First-principles data

Calculations on BiRuLa3 in P6_3/mmc, hexagonal with r²SCAN+rVV10 yield a 5d-projected electron count per La site in the occupied bands of 2.2, a lanthanum 5d band centre (filled states only, Fermi level at zero) of -2.12 eV, a 4f-projected electron count per La site in the occupied bands of 0.2, a lanthanum 4f band centre (filled states only, Fermi level at zero) of -1.84 eV, a 4d-projected electron count per Ru site in the occupied bands of 7.2 and a ruthenium 4d band centre (filled states only, Fermi level at zero) of -2.56 eV.
With r²SCAN+rVV10, we obtain for KNa2ScBr6 in R3 a m*_DOS (electrons) of 23 mₑ, a Nc at 300 K of 2.7e+21 per cm³, a gap to the next-higher conduction band of 0.01 eV, a hole effective mass of 15 mₑ, a DOS effective mass m*_DOS (holes) of 23 mₑ and a valence-band effective DOS at 300 K of 2.8e+21 per cm³.